Simulation summary

HSE06+D3(BJ) run on monoclinic Mo4ReS8Se2 (No. 8), sheet, 1L nanosheet (remark: doubtful: it includes the strain energy of another functional's geometry) finished: formation energy = -0.73 eV per atom
GGA-PBEsol run on rhombohedral TiCo2Al2 (No. 160) finished: formation energy = -0.17 eV per atom
r2SCAN+SOC run on rhombohedral Au3AgSn3 (No. 148) finished: formation energy = -0.06 eV per atom
AM05 run on tetragonal SrCa2Al (No. 99) (remark: doubtful: it includes the strain energy of another functional's geometry) finished: formation energy = -0.07 eV per atom
r²SCAN run on triclinic Mg2Hg4SeS5 (No. 1) finished: formation energy = -0.68 eV per atom
GGA-PBEsol run on orthorhombic AuRhGeSe4 (No. 74) finished: formation energy = -0.30 eV per atom
MS-PBEl run on triclinic Ni4Bi2Sb2AsP3 (No. 1) (remark: doubtful: it includes the strain energy of another functional's geometry) finished: formation energy = -0.15 eV per atom
r2SCAN+D3(BJ) run on monoclinic Hf2Zr2TiSe10 (No. 8) finished: formation energy = -1.50 eV per atom